Simulation summary

## bare W(110) versus amorphous Si3N4 with 4.3 NH2 and 4.3 NH per nm², initial uptake of MoCl5 after the inhibitor aniline (100 Pa; a full layer wherever it stays), p_precursor = 10 Pa
transition-state theory on optB88-vdW//r2SCAN+rVV10 (no better than guessing on published processes) results
remark: r2SCAN+rVV10 missed its lab check on sticking probabilities; first steps on ideal surfaces, not a film's selectivity; one patch of a glass that a learned potential made; the slab has a lower form; this approach missed its lab check on selectivity; uptake on Si3N4 may be too high; uptake on W(110) may be too high
log10 uptake rate on W(110) minus log10 uptake rate on Si3N4 at 250 °C: 0.0
log10 uptake rate on W(110) minus log10 uptake rate on Si3N4 at 400 °C: 0.0
log10 uptake rate on W(110) minus log10 uptake rate on Si3N4 at 550 °C: 0.4